Computed values

a-GaZnO (Ga:Zn = 1:1), Zn atom (bonded to 4 O; 3.68 Å from the defect) at interstitial H (charge +1; as a hydroxyl; nearest metals Ga at 2.4 Å, Ga at 2.5 Å, Ga at 2.5 Å, Zn at 2.6 Å and Zn at 2.7 Å) by HSE06 on r2SCAN geometries (remark: such values missed their lab check; a learned potential made the glass) → C_Q (e²qQ/h) of ⁶⁷Zn -17.3 MHz
elementary step CCHCH₂CCCHCHC* + * → CCH₂CHC* + CCHCHC* on Rh(211) by rev-vdW-DF2 (remark: this method missed its lab check) → reaction barrier measured from the adsorbed reactant 1.60 eV
elementary step SiH₂I* + * → SiHI* + H* on TaSi₂(10-12) with Si termination by optB88-vdW//rev-vdW-DF2 (remark: not checked against measurements) → ΔE of reaction with adsorbates at infinite separation -0.19 eV
unsupported 5-cation-layer Hf₀.₅Zr₀.₅O₂ (-111) slab cleaved from the monoclinic P21/c phase, Hf and Zr in alternate planes, with 3 NH3 taken up on each face per 44 Å² cell by one-shot HSE06 on r2SCAN+rVV10 orbitals and geometries (remark: not checked against measurements; sensitive to the arrangement of H; the k-mesh can miss a band edge) → higher of the two faces' vacuum levels minus the valence band edge energy 5.18 eV, ionization energy (IE) on the side with the lower vacuum energy 5.15 eV, electron affinity χ on the side with the higher vacuum level 0.77 eV, E_vac − E_CBM on the side where the vacuum level is lower 0.75 eV, calculated bandgap (counting any surface states) 4.4 eV
Li2BaMg2Ge2 in R-3m, r2SCAN structure by r2SCAN + Boltzmann transport with a constant mean free path (remark: this method missed its lab check; its Fermi surface is small, so slight doping could change this greatly; the bands' parts of the mean Hall coefficient nearly cancel, so unequal scattering could change even its sign) → apparent carrier conc. n_Hall at 295 K (from magnitude of avg. R_H) 0.104 ×10²² cm⁻³, carrier Hall mobility normalised to a mean free path of 1 nm at 295 K 1.97 cm2/V·s
gas-phase dissociative electron attachment e⁻ + InH(OiPr) → InH + OiPr⁻ by CCSD(T)//ωB97X-D3(BJ) (remark: not checked against measurements) → thermochemical threshold E_th(0 K) 0.11 eV
the gas-phase ion-pair formation e⁻ + SiH2Br2 → SiH2Br⁺ + Br⁻ + e⁻ by ωB97M-V//ωB97X-D3(BJ) (remark: not checked against measurements) → thermochemical threshold E_th(0 K) 8.37 eV
gas-phase ligand-exchange reaction TiCl₄ + Al(CH₃)₃ → Ti(CH₃)Cl₃ + Al(CH₃)₂Cl by PW6B95-D3(BJ)//ωB97X-D3(BJ) (remark: not checked against measurements) → singlet TS enthalpy at 298 K with respect to the isolated reactants (step 2 of 2) -22.8 kJ mol⁻¹
oxidation by CH3COOOH in aqueous solution of the Si–Ge bond in SiGe under native oxide (modeled as a Si(OSiH₃)(GeH₃)₂-GeH₃ cluster), 3 further explicit waters, etchant at 1 mol/L, one-step oxidation by ωB97M-V/C-PCM//B3LYP-D4 (remark: this method missed its lab check; ωB97M-V's barriers for Ge and SiGe are far above those from measured etch rates) → Gibbs free energy barrier at 25 °C (largest rise from the reactants or any preceding minimum) 115.6 kJ mol⁻¹, log10 of the Eyring rate constant per bond (s⁻¹) at 25 °C and 1 M etchant -7.5
single Mo adatom on fcc Co(111) by RPBE → shortest adatom–Co bond length at the saddle point of the hop with the lowest activation energy 2.19 Å, h_TS of the easiest hop (zero at the clean surface's outermost atom) 1.67 Å, Bader charge at the saddle point of the lowest-barrier hop 0.36 e, unsigned Hirshfeld spin moment of the adatom in the transition state for the easiest hop 1.07 μB
one O2 molecule on free-standing pristine hexagonal bilayer SiO2 by transition-state theory on HSE06-D3(BJ) on r2SCAN+rVV10 geometries (remark: not checked against measurements; rough, by a factor of ten or more; no tunnelling) → log10 k (through-sheet barrier-crossing rate k in s⁻¹ per opening, from gas at 1 bar, 25 °C) -4.8, log10 k (through-sheet barrier-crossing rate k in s⁻¹ per opening, from gas at 1 bar, 400 °C) 0.7
process IrO₂F₂(g) + e⁻ → IrO₂F(g) + F⁺(g) + 2e⁻ by B2GP-PLYP-D3(BJ)//ωB97X-D3(BJ) (remark: not checked against measurements; spin-contaminated) → thermochemical threshold E_th(0 K) 19.02 eV